{"formula": "Ca4 O6 Pt1", "sg": "R-3c, #167", "xc": "r2SCAN", "rms displacement at 298 K (Ca, c) [Å]": 0.077, "rms displacement at 298 K (Ca, perpendicular to c) [Å]": 0.083, "rms displacement at 298 K (Pt, c) [Å]": 0.052, "rms displacement at 298 K (Pt, perpendicular to c) [Å]": 0.057, "rms displacement at 298 K (O, c) [Å]": 0.077, "rms displacement at 298 K (O, perpendicular to c) [Å]": 0.091}
{"formula": "CuSi2P3", "sg": "Imm2", "case": "at 600 K", "xc": "r2SCAN", "frequency below which heat is carried in 100 nm grains (50%) [cm-1]": 100, "frequency below which heat is carried in 100 nm grains (90%) [cm-1]": 205}